Calculated properties

the reaction H2O2* → OOH* + H* on Mo(110) precovered with 1.8 CH2CHCHCH2 per nm², 1.12 nm² cell
functional: optB88-vdW//rev-vdW-DF2
remark: the same calculation in rev-vdW-DF2 missed its lab check on clean surfaces' barriers; the layer has a lower arrangement that the search missed; only an estimate, as no saddle converged; a reactant or product has no intact minimum
apparent activation energy relative to the gas-phase reactant: -0.52 eV